crystal	symmetry	system	theory	result
SnGe4Si(11-20)	P3m1, #156	H-passivated thin film, t = 6.1 Å	DFT (PBEsol)	calculated Eg 1.19 eV
HfTa2C3	I4/mmm, #139	-	DFT (PBE)	density of electronic states g(E) within roughly 0.2 eV on either side of the Fermi level 0.283 states/eV per atom
Y2Sc3AlN6	Cm, #8	-	DFT (PBEsol)	formation energy per atom -1.78 eV/atom
CoCu(11-20)	P-6m2, #187	slab thickness = 6.1 Å	DFT (PBEsol)	average distance from each atom to its closest neighbor 2.358 Å; film thickness measured between the outermost atomic centers 4.908 Å; minimum interatomic distance 2.277 Å